Simulation summary

compound	space group	system	method	remark	result
AlHCl_ads → AlH_ads + Cl_ads on aluminum-terminated RuAl(100)	-	-	harmonic transition-state theory on RPBE//rev-vdW-DF2	-	decadic logarithm of the forward rate coefficient in s⁻¹ at 200 °C 7.7; decadic logarithm of the forward rate coefficient in s⁻¹ at 300 °C 8.6; decadic logarithm of the forward rate coefficient in s⁻¹ at 400 °C 9.2; log10 k_b (s⁻¹ per site, unit coverages) at 300 °C 8.3
bixbyite In2O3	-	interstitial H atom (H_i), charge +1, C1 symmetry, local vibrational mode: the highest of 4, mainly a stretch of O-H	r2SCAN	-	fractional contribution of the defect's hydrogen atom to the kinetic energy of the mode 0.94; mode kinetic energy fraction on O at 0.99 Å from the defect's H 0.06; tilt of the defect H atom's oscillation direction away from ⟨111⟩ 9 degrees
HfSiO4	I4_1/amd, no. 141	pair made of the O vacancy and antisite Si on the Hf sublattice (V_O–Si_Hf), charge +2, Cs symmetry, local vibrational mode: the 2nd highest of 5, mostly of atoms other than the defect's Si, in a phonon gap	r2SCAN	-	fraction of the mode's kinetic energy on an O atom 1.83 Å from the defect's Si (larger fraction of 2 such atoms) 0.25; mode kinetic energy fraction on O at 1.89 Å from the defect's Si 0.16; fraction of the mode's kinetic energy on a nearby Si atom (largest contribution among 4 such atoms) 0.13; fractional contribution of a nearby silicon atom to the kinetic energy of the mode (2nd highest of 4 such contributions) 0.08; fraction of the mode's kinetic energy on a nearby Si atom (3rd largest contribution among 4 such atoms) 0.04; fraction of the mode's kinetic energy on an O atom 1.83 Å from the defect's Si (smaller fraction of 2 such atoms) 0.03
wurtzite GaN with Lu on 8.33% of the cation sites	-	(0001) film at +3% biaxial strain, one quasi-random Ga44Lu4N48 cell, uniform polarization reversal through the layered hexagonal structure	r2SCAN+rVV10	-	volume per cation at the transition state 22.74 Å3; c/a (TS) 1.438; calculated energy gap (at the transition state) 1.9 eV
Ti-doped tetragonal HfO2 (P42/nmc) with 6.25% of the cation sites substituted	-	coherent with the (001) plane of the polar phase at -1% biaxial strain, in its own most stable orientation, one SQS supercell (Hf30Ti2O64)	HSE06 on r2SCAN+rVV10 geometries	not checked against measurements; the tetragonal cell is distorted, and is tetragonal only on average	HOMO energy relative to the polar Pca2_1 film, anion-aligned -0.13 eV; conduction band minimum relative to that of the polar Pca21 film (aligned at the anions) 0.18 eV
a-SiO2 with 4.1 OH/nm²	-	etch step (*O)SiF3 + HF(g) → *OH + SiF4(g) (HF breaking the last Si-O back bond; once the site has reacted with 1 HF), starting geometry around one Si atom: Si-F bonds of 1.56, 1.57 and 1.57 Å, Si-O bond of 1.59 Å, in a cell of 1.45 nm²	rev-vdW-DF2//r2SCAN+rVV10	not checked against measurements; one patch of a glass that a learned potential made; one site of one small amorphous model; the surface is metastable, as it has a lower form	adsorption energy before reaction (negative if bound) -0.69 eV; net reaction energy including product desorption, relative to the separated reactants -0.10 eV; best-site net reaction energy including product desorption, relative to the separated reactants -0.22 eV; reaction energy to the adsorbed products, referenced to the separated reactants, excluding desorption -0.33 eV; energy to desorb the gaseous product 0.22 eV
bare C54-TiSi2(001)	-	reaction RuCpEt(CO)2 → Ru(C5H5)(CO)2* + Et* (RuCpEt(CO)2 = dicarbonyl(cyclopentadienyl)(ethyl)ruthenium), 1.57 nm² cell	RPBE//r2SCAN+rVV10	r2SCAN+rVV10 missed its lab check on barriers; a higher saddle may lie on the way; the slab has a lower form	E_TS relative to the separated reactants 0.73 eV
adsorbed CF3CCHC(CF3)O on Al-terminated θ-CuAl2(001)	-	-	RPBE//rev-vdW-DF2	the same calculation in rev-vdW-DF2 missed its lab check; the surface itself rearranges; some starts fell apart, so it may be short-lived	ΔE_form (ref. H2O(g), CH4(g), HF(g), H2(g)) 9.79 eV
clean TiN(100)	-	reaction C6H18NSi2* + H2 → SiMe3(NHSiMe3) + H* at a full inhibitor layer of hexamethyldisilazane (bound by SiMe3(NHSiMe3) → Si2C6H18N* + ½ H2; 1.7 per nm²), 1.78 nm² periodic slab, gas held at 10 Pa	transition-state theory on rev-vdW-DF2//r2SCAN+rVV10	r2SCAN+rVV10 missed its lab check on layers' densities and losses	Arrhenius activation energy of the reaction from the adsorbed state at 250 °C 0.44 eV; log10 of the rate constant from the adsorbed state in s⁻¹ at 250 °C 5.2; common logarithm of the rate coefficient for the reverse process (per second) at 250 °C 8.7; E_A (Arrhenius) for volatile product desorption at 250 °C 1.20 eV; base-10 logarithm of the product desorption rate constant in s⁻¹ at 250 °C 9.1; base-10 logarithm of the reactive sticking coefficient, 250 °C -6.5
m-HfO2	-	P at the O position (P_O), charge +2, spin 1/2, on the O site with 3 Hf at a mean 2.08 Å, about C1 symmetry, nucleus: O with 3 Hf at 2.03 to 2.14 Å, 2.66 Å from the atom with the most spin	HSE06	this charge is never the stable one	integrated p spin density inside the atomic PAW sphere 0.028 electrons
surface reaction C2H4* + O* ⟶ CH2CH* + OH* on the Pt(111) slab	-	-	rev-vdW-DF2	this method missed its lab check	barrier height from the separately adsorbed reactants 1.39 eV
zinc-blende ZnSe	-	-	HSE06 (partly with r2SCAN force constants) + Boltzmann transport (3- and 4-phonon and isotope scattering)	only informally compared with measurements	lattice thermal conductivity at 300 K with a boundary scattering length of 20 nm 4.19 W/m-K; lattice thermal conductivity at 300 K with a boundary scattering length of 100 nm 8.46 W/m-K; lattice thermal conductivity at 300 K with a boundary scattering length of 1000 nm 14.0 W/m-K
gas-phase DEA reaction GeF2Br2 + e⁻ → GeF2Br + Br⁻	-	-	ωB97M-V//ωB97X-D3(BJ)	not checked against measurements	thermochemical threshold E_th(0 K) -0.06 eV
amorphous InGaZnO4 generated with a cooling rate of 3 K/ps	-	Zn atom (bonded to 4 O; 2.95 Å from the defect) at an O vacancy holding one H (charge +1; as H on metal; the missing O was bonded to 1 In, 1 Ga and 2 Zn; nearest metals Zn at 1.8 Å, In at 2.2 Å, Zn at 2.3 Å, Zn at 3.0 Å and Ga at 3.1 Å)	HSE06 on r2SCAN geometries	such values missed their lab check; a learned potential made the glass	⁶⁷Zn NQCC (C_Q) -19.3 MHz
Pd–Te pair (neutral atoms, isolated)	-	state: lowest found, energy reference: free atoms	scalar-relativistic LDA	not checked against measurements	interatomic potential energy U(r) at r = 0.35 Å 8979.0 eV; interatomic potential energy U(r) at r = 0.4 Å 6206.8 eV; interatomic potential energy U(r) at r = 0.45 Å 4492.4 eV; interatomic potential energy U(r) at r = 0.5 Å 3342.5 eV; interatomic potential energy U(r) at r = 0.6 Å 1897.5 eV; interatomic potential energy U(r) at r = 0.7 Å 1090.3 eV
beta-Si3N4	P63/m	Al on Si's site next to C on N's site, charge +1, spin 1/2, on the N site with 3 Si at a mean 1.73 Å, about C1 symmetry, nucleus: N with 2 Si at 1.71 Å and 1 Al at 1.79 Å, 3.07 Å from the atom with the most spin	DD-PBE0 on HSE06 geometries	-	isotropic hyperfine parameter A_iso of ¹⁴N 9.49 MHz; dipolar hyperfine coupling T of ¹⁴N (A∥ = A_iso + 2T) 2.92 MHz; ¹⁴N nuclear quadrupole coupling constant -1.63 MHz; net spin within the atom's Voronoi cell 0.054 electrons
acid hydrolysis of the Si–N bond of Si(NH2)2-NH in the Si(NH2)2NH(SiH2NH) ring (silicon nitride cluster model) with H3O⁺ in aqueous solution	-	1 M etchant, 3 more waters treated explicitly, associative channel	ωB97M-V/SMD//B3LYP-D4	this method missed its lab check; in ωB97M-V/SMD it lies below a neighboring minimum, so is no barrier from that side	G(TS2) − G(separated reactants) for H transfer at 25 °C -7.0 kJ mol⁻¹; G(TS3, 2 H transfers) − ΣG(isolated reactants) at 25 °C -10.9 kJ mol⁻¹
the gas-phase dissociative ionization e⁻ + TiOCl2 → TiOCl + Cl⁺ + 2 e⁻	-	-	ωB97M-V//ωB97X-D3(BJ)	not checked against measurements	thermochemical threshold E_th(0 K) 17.40 eV
dissociation of adsorbed Mo(NO) into Mo* and NO* on Mo(110)	-	-	r2SCAN+rVV10//rev-vdW-DF2	the same calculation in rev-vdW-DF2 missed its lab check; a ligand is bound by another atom than usual	intrinsic activation energy of the surface step, from the adsorbed reactant 0.56 eV
free-standing ZrO2 slab (parent phase: tetragonal P42/nmc, orientation: (110), cation layers: 8)	-	Miller indices referred to a 3.6 × 3.6 × 5.2 Å cell, 2 H2O adsorbed per 26 Å² surface cell on each side	HSE06 on r2SCAN+rVV10 geometries	not checked against measurements; sensitive to the arrangement of H; the k-mesh can miss a band edge	electron affinity measured from the bulk E_C to the mean of the two surface vacuum levels 1.10 eV
OH-containing amorphous SiO2 (OH/Si molar ratio 1/6, cell composition Si36O75H6)	-	reaction Si-OH + H2 → Si-H + H2O of one molecule with one Si-OH bond, at one typical 1.61 Å bond of the attacked SiO4 unit, leaving O attached to 1 H and 1 Si, its other bond at 127° to this one	transition-state theory on r2SCAN+rVV10	not checked against measurements; the glass is a bond-switching model; may be several orders of magnitude too high; no tunnelling or back reaction	base-10 logarithm of the unimolecular rate constant in s⁻¹ for reaction of the pre-reactive complex at 25 °C -33.4; log10 of the reaction rate per bond in s⁻¹ at 25 °C, in equilibrium with the gas at 1 bar -35.0
the aqueous cleavage of the Sn-O bond of Sn(CH3)(OH)2-OSn(OH)2CH3 (a cluster model of a tin-oxo resist) by HBr	-	3 further explicit waters, etchant at 1 mol/L, its parts already together, a path on which the metal first binds the new group	LC-ωPBE-D3(BJ)/SMD//B3LYP-D4	this method missed its lab check; the change with temperature is unreliable; rough, as its top isn't a saddle; the metal has fewer neighbors than in many solids, so may react far more easily than its film; the metal may hold too few waters; ωB97M-V's barriers on metals are below measured ones; forms with a further bridge, which can be much lower, were left out	log10 of the Eyring rate constant per bond (s⁻¹) at 80 °C and 1 M preassociated etchant 6.2
V3B4	Immm, no. 71	-	r2SCAN+SOC	not checked against measurements	ballistic conductance per unit area across the (001) plane 0.720 ×10¹⁵ S/m²; ballistic conductance per unit area across the (100) plane 0.890 ×10¹⁵ S/m²; ballistic conductance per unit area across the (010) plane 0.785 ×10¹⁵ S/m²; ballistic conductance per unit area across the (110) plane 0.800 ×10¹⁵ S/m²; ballistic conductance per unit area across the (101) plane 0.883 ×10¹⁵ S/m²; ballistic conductance per unit area across the (011) plane 0.781 ×10¹⁵ S/m²
bare rutile SnO2(110)	-	reaction SiMe3(NMe2) → SiMe3* + NMe2* (dissociative adsorption), 1.29 nm² surface cell	r2SCAN+rVV10	not checked against measurements; charge probably enters the slab's conduction band, so it's sensitive to the k-mesh and method; sensitive to the slab's thickness; the path was followed in a higher electronic state	E_rxn (product vs. separated reactants) -2.73 eV
gas-phase reaction SiH3(NMe2) → SiH(NMe2) + H2	-	-	ωB97M-V//PBE0-D3(BJ)	-	reaction enthalpy at 298 K 145.5 kJ mol⁻¹; Gibbs energy change on reaction at 298 K and 1 bar 113 kJ mol⁻¹; Gibbs energy change on reaction at 500 K and 1 bar 90 kJ mol⁻¹; Gibbs energy change on reaction at 700 K and 1 bar 66 kJ mol⁻¹
InMe3 adsorbed on bare Si(100), with buckled dimers (p(2×2))	-	molecular adsorption, coverage 0.85 nm⁻²	r2SCAN+rVV10	this method missed its lab check; at best metastable, as a reacted form is lower in r2SCAN+rVV10	adsorption energy, defined as E(adsorbate/surface) − E(surface) − E(free adsorbate) -0.71 eV
gaseous InOF	-	name: fluorooxoindium	ωB97M-V//ωB97X-D3(BJ)	-	change in cation energy upon geometry optimization from the neutral structure -0.22 eV; energy change of the anion on relaxation from the neutral geometry -0.96 eV
monoclinic (P21/c) HfO2 with Ca on 3.12% of the cation sites and compensating vacancies on 1.56% of the O sites	-	clamped to the polar phase's (111) plane at +1% biaxial strain, in its own lowest orientation, one quasi-random Hf31CaO63 cell	HSE06 on r2SCAN+rVV10 geometries	not checked against measurements	energy referenced to the polar Pca21 film 42.6 meV per formula unit
N_O in amorphous In-Zn oxide (In:Zn = 1:3)	-	O site originally coordinated by three Zn at 1.98, 2.03 and 2.04 Å and one In at 2.06 Å	HISS	a learned potential made the glass; not checked against measurements, and a related check on crystals missed; one site in one model	ΔE for filling V_O with ½N2 (q = 0 → -1, E_F = E_CBM, negative if favorable) 0.63 eV; ΔE for filling V_O with ½N2 (q = +2 → -1, E_F = E_CBM, negative if favorable) 0.70 eV
SiO2/Si(001) interface	-	O atom (bonded to 2 Si at 1.63 Å with an angle of 128°; 3.4 Å from the defect's centre; 4.7 Å into the amorphous SiO2 from the interface) at a Si dangling bond (backed by three O) (charge 0; spin moment 1 μB; 3.1 Å into the amorphous SiO2 from the interface) in a stack	HSE06 ΔSCF	atoms' shifts narrowly missed their lab check; one small model of the interface; the mean of any spin-split line	O 1s core-level shift relative to the same atom in the defect-free structure 0.00 eV
amorphous indium gallium zinc oxide with an atomic ratio of In:Ga:Zn = 2:2:1	-	O atom (bonded to 1 Ga and 2 Zn; to 2 Ga and 2 Zn without the defect; 3.03 Å from the defect) at interstitial H (charge -1; as H on metal; nearest metals Ga at 1.6 Å, Ga at 2.4 Å, Zn at 2.5 Å, Zn at 3.0 Å and In at 3.5 Å)	HSE06 on r2SCAN geometries	such values missed their lab check; a learned potential made the glass; usually not the lowest form at this charge; includes a lasting rearrangement of the glass	¹⁷O C_Q 4.01 MHz
the gas-phase dissociation Nb(NtBu) → Nb + NtBu	-	-	B2GP-PLYP-D3(BJ)//ωB97X-D3(BJ)	not checked against measurements	0 K bond dissociation energy 5.59 eV